VCr2O6 (space group P4_2/mnm), Bi atom occupying a vanadium lattice site, 1/4 substitution; PBEsol (remark: doubtful); energy of substitution 5.72 eV
TiVGe2Si2 (space group F222); LDA; density of states N(E) averaged over approximately E_F ± 0.4 eV 0.398 states/eV per atom